Computed values

HSE06 run on Ba₂GaO₆Os (Fm-3m, No. 225) (remark: not the ground state) finished: theoretical band gap = 1.96 eV